Formula	System	Theory	Remark	Minimum nonbonded H(ads)···Hf(surf) distance [angstrom]	Largest change in Ni-C bond length on adsorption [angstrom]
NiCp2 adsorbed on amorphous HfO2 with 6.7 OH per nm²	non-dissociative adsorption, θ = 0.84 nm⁻²	r2SCAN+rVV10	one small patch, and a learned potential made the glass	3.08	0.028